Q: What does RPBE ΔSCF on r2SCAN+rVV10 geometries give for a surface Ir atom (bonded to 9 Ir, and to Si of the adsorbate; 0.1 Å above the adsorbate-free surface's top heavy atom) beside intact adsorbed SiHCl3 on bare Ir(111) surface (adsorption density 0.98 nm⁻²) (remark: its lab check passed, but had no case like this; partly dissociated, with a bond stretched by over 18%; at best metastable, as a reacted form is lower)?
A: The Ir 4f7/2 BE (vs. EF, one-point calibration to experiment) is 60.49 eV and the Ir 4f7/2 CLS relative to the substrate component is -0.32 eV.